Simulation summary

Within r2SCAN, La3IrPt2Zn3 (P-62m) is found to have a Bader partial charge averaged over La sites of 1.49 e, a Bader partial charge averaged over Ir sites of -1.49 e, a Bader partial charge averaged over Pt sites of -1.56 e and a Bader partial charge averaged over Zn sites of 0.04 e.